Relaxed structures from a DFT study of Si on C's site in SiC (F-43m)

They can include metastable forms and reference structures, such as a clean host or a free molecule. Learned potentials proposed many of the starting structures, and made any amorphous part.

A periodic cell (C107Si109), relaxed in HSE06:
216
Lattice="0 13.0701 0 -13.0701 0 0 0 0 13.0701" pbc="T T T"
Si -8.717 0 0
Si -10.892 2.175 0
Si -6.537 2.173 0.004
Si -2.172 2.172 0.006
Si -13.061 4.355 0.009
Si -8.719 4.355 0.004
Si -4.354 4.354 0.002
Si -10.901 6.537 0.009
Si -6.537 6.538 0.002
Si -2.173 6.537 0.004
Si -8.719 8.72 0.006
Si -4.354 8.719 0.004
Si 0.001 8.717 0
Si -10.893 10.894 0.002
Si -6.537 10.901 0.009
Si -2.175 10.892 0
Si -13.068 13.068 0.002
Si -4.354 13.061 0.009
C -11.981 1.087 1.089
C -7.628 1.085 1.089
C -3.263 1.085 1.09
C -9.807 3.264 1.089
C -5.446 3.265 1.089
C -1.085 3.264 1.09
C -11.981 5.446 1.089
C -7.626 5.446 1.089
C -3.265 5.446 1.089
C -9.807 7.628 1.09
C -5.446 7.627 1.089
C -1.085 7.628 1.089
C -11.981 9.805 1.089
C -7.628 9.807 1.09
C -3.263 9.807 1.089
C -9.805 11.981 1.089
C -5.446 11.981 1.089
C -1.087 11.981 1.089
Si -2.175 0 2.178
Si -8.719 2.172 2.172
Si -4.354 2.173 2.174
Si 0.001 2.175 2.178
Si -10.901 4.355 2.169
Si -6.537 4.354 2.176
Si -2.173 4.355 2.174
Si -13.061 6.537 2.169
Si -8.719 6.537 2.174
Si -4.354 6.538 2.176
Si -10.892 8.717 2.178
Si -6.537 8.719 2.174
Si -2.172 8.72 2.172
Si -13.068 10.894 2.177
Si -8.717 10.892 2.178
Si -4.354 10.901 2.169
Si -10.893 13.068 2.177
Si -6.537 13.061 2.169
C -5.444 1.068 3.246
C -9.824 5.447 3.246
C -1.067 5.445 3.246
C -5.447 9.824 3.246
C -9.806 1.086 3.264
C -1.087 1.088 3.266
C -11.981 3.264 3.263
C -7.631 3.26 3.258
C -3.263 3.263 3.261
C -5.446 5.446 3.265
C -11.98 7.628 3.263
C -7.628 7.628 3.261
C -3.26 7.632 3.258
C -9.804 9.804 3.266
C -1.086 9.806 3.264
C -11.981 11.981 3.265
C -7.628 11.98 3.263
C -3.263 11.982 3.263
Si -6.538 2.142 4.32
Si -8.75 4.354 4.32
Si -4.354 4.354 4.345
Si -6.538 6.538 4.345
Si -2.142 6.538 4.32
Si -4.353 8.75 4.32
Si 0.001 0 4.353
Si -10.898 2.172 4.351
Si -2.176 2.176 4.354
Si -13.066 4.355 4.351
Si -10.896 6.537 4.351
Si -13.064 8.72 4.351
Si -8.716 8.716 4.354
Si -10.892 10.892 4.353
Si -6.537 10.896 4.351
Si -2.172 10.898 4.351
Si -8.719 13.064 4.351
Si -4.354 13.066 4.351
C -11.981 1.085 5.442
C -7.631 1.079 5.438
C -3.263 1.083 5.442
C -5.446 3.21 5.388
C -9.812 3.26 5.438
C -1.083 3.263 5.442
C -11.981 5.446 5.443
C -7.682 5.446 5.388
C -3.209 5.446 5.388
C -9.808 7.628 5.442
C -1.079 7.632 5.438
C -5.446 7.682 5.388
C -11.98 9.807 5.442
C -7.628 9.809 5.442
C -3.26 9.813 5.438
C -9.807 11.98 5.442
C -5.446 11.981 5.443
C -1.085 11.982 5.442
Si -6.689 4.203 6.381
Si -4.203 6.689 6.381
Si -8.75 2.142 6.532
Si -13.066 2.173 6.533
Si -4.354 2.167 6.532
Si -10.894 4.354 6.532
Si -2.167 4.354 6.532
Si -13.068 6.538 6.532
Si -8.724 6.538 6.532
Si -10.896 8.719 6.533
Si -6.538 8.725 6.532
Si -2.142 8.75 6.532
Si -13.061 10.901 6.533
Si -8.719 10.896 6.533
Si -4.354 10.894 6.532
Si -10.901 13.061 6.533
Si -6.537 13.068 6.532
Si -2.173 13.066 6.533
C -9.824 1.068 7.625
C -5.446 1.087 7.624
C -1.067 1.068 7.623
C -7.682 3.21 7.624
C -3.209 3.21 7.624
C -11.981 3.265 7.624
C -9.805 5.446 7.624
Si -5.446 5.446 7.624
C -1.086 5.446 7.624
C -11.981 7.627 7.624
C -7.682 7.682 7.624
C -3.209 7.682 7.624
C -9.824 9.824 7.623
C -5.446 9.805 7.624
C -1.067 9.824 7.625
C -11.981 11.981 7.624
C -7.626 11.981 7.624
C -3.265 11.981 7.624
Si -2.142 2.142 8.716
Si -10.896 2.173 8.716
Si -6.538 2.167 8.716
Si -13.068 4.354 8.716
Si -8.724 4.354 8.716
Si -10.894 6.538 8.716
Si -2.167 6.538 8.716
Si -13.066 8.719 8.716
Si -4.354 8.725 8.716
Si -8.75 8.75 8.717
Si -10.901 10.901 8.715
Si -6.537 10.894 8.716
Si -2.173 10.896 8.716
Si -13.061 13.061 8.715
Si -8.719 13.066 8.716
Si -4.354 13.068 8.716
Si -4.203 4.203 8.867
Si -6.688 6.689 8.867
C -11.98 1.085 9.806
C -7.628 1.083 9.807
C -3.26 1.079 9.81
C -9.808 3.263 9.807
C -1.079 3.26 9.81
C -11.981 5.446 9.805
C -9.812 7.632 9.81
C -1.083 7.628 9.807
C -11.981 9.807 9.806
C -7.631 9.813 9.81
C -3.263 9.809 9.807
C -9.807 11.982 9.806
C -5.446 11.981 9.805
C -1.085 11.98 9.806
C -5.446 3.21 9.86
C -7.682 5.446 9.86
C -3.209 5.446 9.86
C -5.446 7.682 9.86
Si -10.892 0 10.895
Si -4.353 2.142 10.928
Si -13.064 2.172 10.898
Si -8.716 2.176 10.894
Si -10.896 4.355 10.897
Si -6.538 4.354 10.903
Si -2.142 4.354 10.928
Si -13.066 6.537 10.897
Si -8.75 6.538 10.928
Si -4.354 6.538 10.903
Si -10.898 8.72 10.898
Si -2.176 8.716 10.894
Si -6.538 8.75 10.928
Si -8.719 10.898 10.898
Si -4.354 10.896 10.897
Si 0.001 10.892 10.895
Si -6.537 13.066 10.897
Si -2.172 13.064 10.898
C -9.804 1.088 11.983
C -5.447 1.068 12.002
C -1.086 1.086 11.984
C -11.98 3.264 11.985
C -7.628 3.263 11.987
C -3.26 3.26 11.991
C -9.824 5.445 12.002
C -5.446 5.446 11.983
C -1.067 5.447 12.002
C -11.981 7.628 11.985
C -7.631 7.632 11.991
C -3.263 7.628 11.987
C -9.806 9.806 11.984
C -5.444 9.824 12.002
C -1.087 9.804 11.983
C -11.981 11.981 11.983
C -7.628 11.982 11.985
C -3.263 11.98 11.985

A periodic cell (C107Si109, charge +1, net moment 1 μB), relaxed in HSE06:
216
Lattice="0 13.0701 0 -13.0701 0 0 0 0 13.0701" pbc="T T T"
Si -10.899 2.173 0.004
Si -6.529 2.164 0.024
Si -2.135 2.172 0.045
Si -13.065 4.358 0.006
Si -8.75 4.364 0.036
Si -4.343 4.351 0.024
Si -10.897 6.541 0.006
Si -2.173 6.538 0.003
Si -6.543 6.571 0.036
Si -13.068 8.714 0.004
Si -8.719 8.719 0.006
Si -4.351 8.72 0.004
Si -10.892 10.889 0.004
Si -6.537 10.886 0.006
Si -2.17 10.885 0.008
Si -4.351 13.026 0.045
Si -13.063 13.062 0.008
Si -8.717 13.065 0.003
C -11.98 1.085 1.094
C -7.629 1.084 1.096
C -3.26 1.081 1.101
C -9.815 3.261 1.102
C -5.444 3.266 1.095
C -1.066 3.27 1.113
C -11.978 5.448 1.091
C -7.626 5.447 1.093
C -3.262 5.45 1.096
C -9.803 7.624 1.089
C -5.44 7.637 1.102
C -1.086 7.625 1.091
C -11.98 9.801 1.091
C -7.627 9.8 1.091
C -3.264 9.802 1.094
C -9.804 11.978 1.091
C -5.448 11.957 1.113
C -1.086 11.977 1.094
Si -13.06 2.175 2.189
Si -8.717 2.173 2.185
Si -4.351 2.173 2.186
Si -10.898 4.359 2.185
Si -6.535 4.356 2.185
Si -2.17 4.358 2.185
Si -13.068 6.539 2.179
Si -8.719 6.541 2.184
Si -4.351 6.539 2.185
Si -10.893 8.714 2.18
Si -6.538 8.72 2.185
Si -2.173 8.714 2.179
Si -13.068 10.889 2.181
Si -8.717 10.889 2.179
Si -4.353 10.882 2.189
Si -10.893 13.065 2.179
Si -6.537 13.062 2.185
Si -2.171 13.063 2.188
C -9.807 1.085 3.267
C -5.447 1.086 3.269
C -1.086 1.086 3.27
C -11.979 3.267 3.266
C -7.627 3.267 3.267
C -3.265 3.268 3.269
C -9.805 5.448 3.265
C -5.446 5.448 3.267
C -1.084 5.45 3.267
C -11.98 7.626 3.266
C -7.627 7.626 3.265
C -3.264 7.629 3.267
C -9.804 9.801 3.266
C -5.446 9.801 3.266
C -1.087 9.803 3.268
C -11.981 11.979 3.268
C -7.629 11.976 3.267
C -3.265 11.977 3.27
Si -10.903 2.175 4.347
Si -13.062 4.36 4.348
Si -2.17 6.543 4.35
Si -4.353 8.724 4.347
Si -6.539 10.883 4.348
Si -8.721 13.062 4.35
Si -6.538 2.175 4.354
Si -2.174 2.176 4.354
Si -8.72 4.358 4.351
Si -4.354 4.36 4.354
Si -10.892 6.539 4.354
Si -6.537 6.541 4.351
Si -13.068 8.716 4.354
Si -8.717 8.714 4.354
Si -10.894 10.889 4.354
Si -2.175 10.892 4.357
Si -4.355 13.066 4.354
Si -0.001 13.066 4.357
C -11.984 1.086 5.442
C -7.633 1.083 5.436
C -3.267 1.089 5.445
C -9.826 3.27 5.422
C -5.448 3.269 5.443
C -1.073 3.267 5.43
C -11.98 5.45 5.441
C -7.629 5.451 5.439
C -3.261 5.455 5.436
C -9.804 7.625 5.443
C -5.448 7.648 5.422
C -1.086 7.629 5.442
C -11.981 9.803 5.444
C -7.629 9.802 5.441
C -3.265 9.805 5.442
C -9.807 11.977 5.442
C -5.446 11.964 5.43
C -1.09 11.981 5.446
Si -2.178 0 6.535
Si -13.068 2.176 6.531
Si -8.758 2.172 6.491
Si -4.359 2.181 6.524
Si -10.899 4.358 6.527
Si -6.54 4.361 6.518
Si -2.144 4.368 6.501
Si -13.063 6.543 6.527
Si -8.717 6.538 6.53
Si -4.351 6.58 6.491
Si -10.893 8.714 6.53
Si -6.537 8.72 6.527
Si -2.171 8.722 6.528
Si -8.721 10.885 6.527
Si -4.355 10.889 6.531
Si -0.001 10.892 6.531
Si -6.546 13.036 6.501
Si -10.901 13.063 6.528
C -5.449 1.046 7.582
C -9.814 1.081 7.616
C -1.088 1.089 7.624
C -11.982 3.268 7.622
C -7.689 3.269 7.561
C -3.225 3.271 7.581
C -9.809 5.45 7.619
C -5.448 5.511 7.561
C -1.079 5.455 7.618
C -11.98 7.629 7.62
C -7.629 7.631 7.619
C -3.259 7.636 7.616
C -9.807 9.802 7.62
C -5.447 9.804 7.622
C -1.086 9.805 7.621
C -11.984 11.977 7.621
C -7.633 11.971 7.618
C -3.267 11.98 7.624
Si -6.73 2.022 8.558
Si -4.201 4.552 8.558
Si -10.899 2.173 8.708
Si -2.167 2.181 8.716
Si -13.068 4.36 8.71
Si -8.738 4.351 8.7
Si -10.899 6.539 8.708
Si -6.529 6.559 8.7
Si -2.134 6.58 8.707
Si -13.06 8.724 8.71
Si -8.717 8.72 8.708
Si -4.351 8.721 8.708
Si -10.903 10.882 8.71
Si -6.538 10.889 8.71
Si -2.174 10.889 8.712
Si -8.758 13.026 8.707
Si -13.068 13.066 8.712
Si -4.359 13.059 8.716
C -7.69 1.026 9.804
C -3.225 1.046 9.806
C -11.982 1.086 9.803
Si -5.419 3.241 9.776
C -9.808 3.266 9.801
C -1.087 3.269 9.804
C -11.981 5.448 9.802
C -7.657 5.478 9.788
C -3.204 5.511 9.804
C -9.816 7.637 9.797
C -5.444 7.63 9.801
C -1.065 7.648 9.805
C -11.98 9.801 9.802
C -7.627 9.802 9.802
C -3.265 9.804 9.803
C -9.826 11.957 9.805
C -5.448 11.978 9.804
C -1.073 11.964 9.802
Si -13.068 2.175 10.895
Si -8.738 2.164 10.886
Si -10.899 4.356 10.891
Si -2.161 4.361 10.896
Si -13.065 6.541 10.894
Si -8.75 6.571 10.899
Si -4.343 6.559 10.886
Si -10.899 8.72 10.895
Si -6.535 8.72 10.891
Si -2.17 8.72 10.893
Si -13.062 10.883 10.895
Si -8.72 10.886 10.894
Si -4.354 10.889 10.895
Si -2.144 13.036 10.903
Si -10.899 13.062 10.893
Si -6.54 13.052 10.896
Si -4.201 2.022 11.087
Si -6.719 4.541 11.076
C -5.448 1.026 12.046
C -9.809 1.084 11.986
C -1.079 1.083 11.99
C -11.981 3.267 11.983
C -7.656 3.253 12.013
C -3.204 3.269 12.046
C -9.806 5.447 11.983
C -5.431 5.478 12.013
C -1.082 5.451 11.986
C -11.978 7.626 11.984
C -7.626 7.628 11.983
C -3.262 7.631 11.986
C -9.805 9.8 11.984
C -5.446 9.802 11.983
C -1.084 9.802 11.985
C -11.98 11.976 11.985
C -7.629 11.974 11.986
C -3.261 11.971 11.99

A periodic cell (C107Si109), relaxed in HSE06:
216
Lattice="0 13.0701 0 -13.0701 0 0 0 0 13.0701" pbc="T T T"
Si -10.896 2.176 0.005
Si -6.538 2.176 0.011
Si -2.142 2.175 0.036
Si -13.066 4.359 0.005
Si -8.75 4.36 0.036
Si -4.354 4.359 0.011
Si -10.898 6.541 0.006
Si -2.176 6.538 0.002
Si -6.538 6.572 0.036
Si -8.719 8.719 0.006
Si -4.354 8.718 0.005
Si 0.001 8.714 0.003
Si -10.892 10.891 0.003
Si -6.537 10.887 0.005
Si -2.172 10.886 0.006
Si -4.353 13.034 0.036
Si -13.064 13.064 0.006
Si -8.716 13.068 0.002
C -11.98 1.085 1.093
C -7.628 1.085 1.095
C -3.26 1.082 1.099
C -9.824 3.266 1.11
C -5.446 3.268 1.091
C -1.067 3.269 1.11
C -11.981 5.45 1.093
C -7.631 5.453 1.099
C -3.263 5.45 1.095
C -9.806 7.628 1.092
C -5.444 7.646 1.11
C -1.087 7.626 1.09
C -11.981 9.803 1.091
C -7.628 9.803 1.093
C -3.263 9.802 1.093
C -9.804 11.979 1.09
C -5.447 11.959 1.11
C -1.086 11.978 1.092
Si -13.061 2.176 2.187
Si -8.719 2.176 2.182
Si -4.354 2.176 2.18
Si -10.901 4.359 2.187
Si -6.538 4.359 2.18
Si -2.173 4.359 2.182
Si -8.719 6.541 2.184
Si -4.354 6.541 2.182
Si 0.001 6.539 2.178
Si -10.893 8.715 2.18
Si -6.537 8.723 2.187
Si -2.175 8.714 2.178
Si -13.068 10.89 2.18
Si -8.717 10.891 2.178
Si -4.354 10.883 2.187
Si -10.892 13.067 2.178
Si -6.537 13.065 2.182
Si -2.172 13.064 2.184
C -9.807 1.085 3.267
C -5.446 1.087 3.267
C -1.085 1.085 3.268
C -11.981 3.268 3.267
C -7.627 3.268 3.267
C -3.265 3.268 3.267
C -9.807 5.45 3.268
C -5.446 5.448 3.267
C -1.085 5.45 3.267
C -11.981 7.626 3.267
C -7.628 7.629 3.268
C -3.263 7.629 3.267
C -9.805 9.803 3.267
C -5.446 9.803 3.267
C -1.087 9.803 3.267
C -11.981 11.979 3.267
C -7.628 11.977 3.267
C -3.263 11.977 3.268
Si -10.901 2.176 4.347
Si -13.061 4.359 4.347
Si -4.354 8.723 4.347
Si -6.537 10.883 4.347
Si -6.538 2.176 4.354
Si -2.173 2.176 4.352
Si -8.719 4.359 4.352
Si -4.354 4.359 4.354
Si -10.892 6.539 4.356
Si -6.537 6.541 4.352
Si -2.172 6.541 4.35
Si -13.068 8.715 4.355
Si -8.717 8.714 4.356
Si -10.893 10.89 4.355
Si -2.175 10.891 4.356
Si -8.719 13.064 4.35
Si -4.354 13.065 4.352
Si 0.001 13.067 4.356
C -11.981 1.085 5.441
C -7.631 1.082 5.436
C -3.263 1.085 5.439
C -9.824 3.269 5.424
C -5.446 3.268 5.443
C -1.067 3.266 5.424
C -11.98 5.45 5.441
C -7.628 5.45 5.439
C -3.26 5.453 5.436
C -9.804 7.626 5.444
C -5.447 7.646 5.424
C -1.086 7.628 5.442
C -11.981 9.803 5.443
C -7.628 9.802 5.441
C -3.263 9.803 5.441
C -9.806 11.978 5.442
C -5.444 11.959 5.424
C -1.087 11.979 5.444
Si -13.066 2.176 6.529
Si -8.75 2.175 6.498
Si -4.354 2.176 6.523
Si -10.896 4.359 6.529
Si -6.538 4.359 6.523
Si -2.142 4.36 6.498
Si -13.064 6.541 6.529
Si -8.716 6.538 6.532
Si -4.353 6.572 6.498
Si -10.892 8.714 6.531
Si -6.537 8.718 6.529
Si -2.172 8.719 6.528
Si -8.719 10.886 6.529
Si -4.354 10.887 6.529
Si 0.001 10.891 6.531
Si -6.538 13.034 6.498
Si -10.898 13.064 6.529
Si -2.176 13.068 6.532
C -5.446 1.031 7.566
C -9.812 1.082 7.616
C -1.083 1.085 7.62
C -11.981 3.268 7.621
C -7.682 3.268 7.566
C -3.209 3.268 7.566
C -9.809 5.45 7.62
C -5.446 5.504 7.566
C -1.079 5.453 7.616
C -11.98 7.629 7.62
C -7.628 7.63 7.62
C -3.26 7.634 7.616
C -9.807 9.802 7.62
C -5.446 9.803 7.621
C -1.085 9.803 7.62
C -11.981 11.977 7.62
C -7.631 11.971 7.616
C -3.263 11.975 7.62
Si -6.688 2.025 8.559
Si -4.203 4.51 8.559
Si -10.894 2.176 8.71
Si -2.167 2.176 8.71
Si -13.068 4.359 8.71
Si -8.724 4.36 8.71
Si -10.896 6.541 8.711
Si -6.538 6.546 8.71
Si -2.142 6.572 8.71
Si -13.061 8.723 8.711
Si -8.719 8.718 8.711
Si -4.354 8.716 8.71
Si -10.901 10.883 8.711
Si -6.538 10.89 8.71
Si -2.173 10.887 8.711
Si -8.75 13.034 8.71
Si -13.066 13.065 8.711
Si -4.354 13.059 8.71
C -7.682 1.031 9.802
C -3.209 1.031 9.802
C -11.981 1.087 9.802
C -9.805 3.268 9.802
Si -5.446 3.268 9.802
C -1.086 3.268 9.802
C -11.981 5.448 9.802
C -7.682 5.504 9.802
C -3.209 5.504 9.802
C -9.824 7.646 9.801
C -5.446 7.627 9.802
C -1.067 7.646 9.803
C -11.981 9.803 9.802
C -7.627 9.803 9.802
C -3.265 9.803 9.802
C -9.824 11.959 9.803
C -5.446 11.978 9.802
C -1.067 11.959 9.801
Si -13.068 2.176 10.894
Si -8.725 2.176 10.894
Si -10.894 4.359 10.894
Si -2.167 4.36 10.894
Si -13.066 6.541 10.894
Si -4.354 6.546 10.894
Si -8.75 6.572 10.895
Si -10.901 8.723 10.893
Si -6.538 8.716 10.894
Si -2.173 8.718 10.894
Si -13.061 10.883 10.893
Si -8.719 10.887 10.894
Si -4.354 10.89 10.894
Si -2.142 13.034 10.894
Si -10.896 13.065 10.894
Si -6.538 13.059 10.894
Si -4.203 2.025 11.045
Si -6.689 4.51 11.045
C -5.446 1.031 12.039
C -9.809 1.085 11.985
C -1.079 1.082 11.988
C -11.981 3.268 11.983
C -7.682 3.268 12.038
C -3.209 3.268 12.038
C -9.812 5.453 11.988
C -5.446 5.504 12.038
C -1.083 5.45 11.985
C -11.981 7.629 11.984
C -7.631 7.634 11.988
C -3.263 7.63 11.985
C -9.807 9.803 11.984
C -5.446 9.803 11.983
C -1.085 9.802 11.984
C -11.98 11.977 11.984
C -7.628 11.975 11.985
C -3.26 11.971 11.988
